Calculated properties

interstitial H near the interface of SiO2 on relaxed Si0.75Ge0.25(001), 5.8 Å deep in the amorphous SiO2 measured from interface #2, number of bonds: 1 to O for charge +1 e, 1 to Si for charge -1 e | TASK (remark: one site in one model; shallow levels aren't counted; its depth differs with its charge) | stable charge state at the VBM of Si0.75Ge0.25 1 e | stable defect charge state at E_F = E_C of Si0.75Ge0.25 -1 e